[ωB97M-V//r2SCAN+rVV10] a-SiO2 with a surface OH coverage of 4.1 per nm², reaction Ru(chd)(CO)3 → Ru(chd)(CO)2* + CO (Ru(chd)(CO)3 = tricarbonyl(1,3-cyclohexadiene)ruthenium) at a full inhibitor layer of butylphosphonic acid (bound by BuPO3H2 + OH* → PC4H10O3* + H2O; 3.4 per nm²), less one molecule per cell,, 1.45 nm² cell (remark: not checked against measurements; from a constrained structure, not a true saddle; one patch of a glass that a learned potential made; the slab has a lower form): apparent barrier (transition state vs. separated reactants) = 0.96 eV, activation energy from the adsorbed state = 1.90 eV, shift of the transition-state energy by the inhibitor, inhibited less uninhibited surface, each at its best site = 0.37 eV
[PBE0-D3(BJ)/SMD//B3LYP-D4 with no outer waters and a literature proton hydration energy] the aqueous half-reaction [Cu(OH)2(H2O)3] + e⁻ ⇌ [Cu(OH)2]⁻ + 3 H2O (remark: the same calculation in ωB97M-V/SMD missed its lab check; the method's mean absolute error on like measurements is 0.38 V): E° vs SHE = 0.36 V
[ωB97X-D3(BJ)] gaseous AlMe3(C2H4)⁺, doublet, cation of: (ethylene)trimethylaluminium: zero-point energy = 4.322 eV
[transition-state theory on rev-vdW-DF2//r2SCAN+rVV10] aminated monoclinic HfO2(001) surface with 3.8 NH2 and 3.8 OH groups per nm² (all in bridging sites), aniline adsorbed, 1.06 nm² cell (remark: not checked against measurements; the slab has a lower form): Arrhenius parameter Ea of molecular desorption at 250 °C = 0.70 eV, lg(k_des/s⁻¹), molecular desorption, T = 150 °C = 9.5, lg(k_des/s⁻¹), molecular desorption, T = 250 °C = 11.1, lg(k_des/s⁻¹), molecular desorption, T = 350 °C = 12.1, lg(k_des/s⁻¹), molecular desorption, T = 450 °C = 12.9